Task: estimate the HSE06 result for the Ag_In defect in monoclinic InAl₇N₈ [Cm, no. 8] (an ordered alloy).
Answer: ZPL (e⁻ capture at q = -1) 2.11 eV, Franck-Condon shift d_FC for capture of an electron by a center of charge -1 0.50 eV, average vibrational quantum for electron capture by a centre of charge -1 83 meV, lower bound to the Huang-Rhys S factor for electron capture at a centre in charge state -1 6.0, classical barrier height E_b for radiationless electron capture at defect charge -1 1.29 eV and peak photon energy emitted if electron capture by the -1 charge state is radiative 1.61 eV